sX-LDA run on BaPdAs (space group P-6m2, hexagonal) (remark: doubtful: the average over energy may be far from the value at the Fermi level itself, and can even change the other way) finished: density of states within about 0.2 eV of the Fermi level = 0.430 states/eV per atom